DFT results

At the PBEsol level, the (110) surface of SiCO4 (C2221) (4.4 Å film) shows a mean distance to the nearest neighbour of 1.434 Å, a distance between the film's outermost nuclei of 2.249 Å and a shortest distance between two atoms of 1.370 Å.
At the PBE level, the (111) face of Ir2P (diiridium phosphide) (Fm-3m) (12.9 Å film) shows a mean distance to the nearest neighbour of 2.402 Å, a distance between the film's outermost nuclei of 11.09 Å and a shortest distance between two atoms of 2.387 Å.
At the PBE+D3(BJ) level, an isolated sheet of MoTaSe4 (Pmmn) (1 layer) shows a mean distance to the nearest neighbour of 2.560 Å, a height between the outermost atoms of 3.366 Å, a lattice constant a of 3.366 Å and a lattice constant b of 5.835 Å.
At the PBEsol level, the (110) surface of Ta2RuCo (P4/mmm) (8.5 Å film) shows a mean distance to the nearest neighbour of 2.518 Å, a distance between the film's outermost nuclei of 6.593 Å and a shortest distance between two atoms of 2.451 Å.
At the r²SCAN+D3(BJ) level, an isolated sheet of TiZr2Se6 (C2/m) (2 layers) shows a mean distance to the nearest neighbour of 2.617 Å, a height between the outermost atoms of 9.356 Å and a mean spacing of the layers of 6.144 Å.
According to PBEsol, the (11-20) face of RhMo (P-6m2) (6.9 Å film) has a mean distance to the nearest neighbour of 2.610 Å, a distance between the film's outermost nuclei of 5.258 Å and a shortest distance between two atoms of 2.599 Å.
At the PBEsol level, the (111) face of K2MoCl6 (potassium hexachloromolybdate(IV)) (Fm-3m) (11.2 Å film) shows a mean distance to the nearest neighbour of 2.576 Å, a distance between the film's outermost nuclei of 8.364 Å and a shortest distance between two atoms of 2.357 Å.
At the PBE+D3(BJ) level, a sheet of TaSeTe (R3m) (1 layer) shows a mean distance to the nearest neighbour of 2.664 Å, a height between the outermost atoms of 3.511 Å and a lattice constant a of 3.542 Å.